Computed values

Compound  System  Theory  Shortest Co–Co bond [Å]  Upper end of the Co–Co bond-length range [Å]  Distance from surface Co to the bonded O atom of the adsorbate [Å]
clean Co(0001)  surface Co atom (bonded to 9 Co, and to O of the adsorbate; 0.2 Å above the adsorbate-free surface's top heavy atom) beside intact adsorbed MeOH, adsorbed at a surface density of 1.19 × 10¹⁴ per cm²  r²SCAN+rVV10  2.48  2.50  2.13